DFT results

Q: What does r2SCAN+rVV10 give for monoclinic (P21/c) HfO2 with Na on 6.25% of the cation sites and compensating vacancies on 4.69% of the O sites (stress-free, one quasi-random Hf30Na2O61 cell)?
A: The monoclinic β angle is 99.2 ° and the volume per cation is 34.47 Å3.

Q: What does r2SCAN+rVV10 give for Y/Mo co-substituted ZrO2 (monoclinic, P21/c) with cation fractions of 6.25% and 3.12%, respectively (0 GPa, Zr29Y2MoO64 quasirandom supercell, single configuration)?
A: The monoclinic β angle is 99.0 ° and the volume per cation is 35.20 Å3.